Task: estimate the r2SCAN meta-GGA result for an O atom (bonded to 1 In and 3 Zn; 3.98 Å from the defect) at interstitial H (charge -1; as a hydroxyl; nearest metals Zn at 2.5 Å, Zn at 2.6 Å, Zn at 2.7 Å, Zn at 2.7 Å and In at 2.9 Å) in a-In-Zn-O (cation ratio In:Zn = 1:3) (remark: not checked against measurements; a learned potential made the glass; it may ionize in a larger cell; metals trap two of the electrons, and in HSE06 such forms are almost never as stable as charge +1; includes a lasting rearrangement of the glass; without the cell's charged background, about 0.2 eV higher per unit of positive charge; with the core hole its sign may differ).
Answer: initial-state O 1s core-level binding energy shift relative to the O average in the defect-free film 0.02 eV and initial-state ΔBE(O 1s) vs. the same atom without the defect 0.08 eV